Crystal & System & Method & Remark & Core-level Ti 2p3/2 binding-energy shift (relative to Ti bonded to 4 F in gaseous TiF4) [eV] & Final-state (screening) part of the Ti 2p3/2 shift (relative to Ti bonded to 4 F in gaseous TiF4) [eV] \\
\hline
amorphous HfO₂ with a surface OH density of 6.7 nm⁻² & Ti atom (bonded to 4 F, and to 2 O of the surface) of intact adsorbed TiF4, adsorbate coverage of 0.84 per nm² & r²SCAN ΔSCF on r²SCAN+rVV10 geometries & not checked against measurements; one small patch, and a learned potential made the glass; partly dissociated, with a bond stretched by over 18%; a bond of the surface opens; less sure, as electrons probably drifted into a level that the hole pulls down; less sure for a transition metal in a compound & -3.56 & -2.46 \\